MACE-MPA-0 (machine-learned potential) run on CoPtCu2 (Cmmm) finished: enthalpy of formation = 0.05 eV per atom